DFT results

| crystal | system | theory | quadrupole coupling eQVzz/h of ¹¹B [MHz] | net spin on the atom (in its Voronoi cell) [electrons] |
|---|---|---|---|---|
| c-BN | vacancy-S pair (V$_{\mathrm{B}}$–S$_{\mathrm{N}}$), charge -1, spin 1/2, about C3v symmetry, nucleus: B with 4 N at 1.55 to 1.57 Å, 6.09 Å from the atom with the most spin, mean of 3 alike | r2SCAN on HSE06 geometries | -0.22 | 0.002 |